First-principles data

Compound  System  Method  Remark  Result
niobium on the nitrogen site in freestanding monolayer h-BN  -  dielectric-dependent range-separated hybrid r²SCAN  the conduction band edge is a weakly bound state; such values missed their lab check  transition level below conduction band (+2/+1) 7.73 eV
O_i defect in amorphous In-Ga oxide, cation ratio In:Ga = 1:5  at a site where it rests at charge 0 as a peroxide ion, with O bonded to Ga at 1.86 Å, Ga at 2.35 Å, and O bonded to Ga at 2.04 Å, Ga at 2.19 Å, In at 2.32 Å  hybrid DFT (HSE06)  a learned potential made the glass; not checked against measurements, and a related check on crystals missed; the RPA puts such levels lower in energy; one site in one model; includes a lasting rearrangement of the glass  transition level below conduction band (0/-2) 1.37 eV
low-density a-InGaZnO4 (5.53 g/cm³) with interstitial O  at a site where it rests at charge 0 as a peroxide ion, with O bonded to Zn at 2.00 Å, In at 2.16 Å, and O bonded to Zn at 2.06 Å, Zn at 2.11 Å, In at 2.28 Å  HISS  a learned potential made the glass; not checked against measurements, and a related check on crystals missed; a single hole may be bound too weakly; one site in one model  transition level below conduction band (0/-1) 0.74 eV; transition level above valence band (0/-1) 2.70 eV
N-for-O substitution in amorphous Ga-Zn oxide with 1 Ga to every 2 Zn  mean over sites  DFT (r2SCAN)  a learned potential made the glass; not checked against measurements, and a related check on crystals missed; a single hole may be bound too weakly  transition level below conduction band (+1/0) 1.30 eV; transition level below conduction band (0/-1) 0.72 eV; transition level above valence band (+1/0) 0.25 eV; transition level above valence band (0/-1) 0.83 eV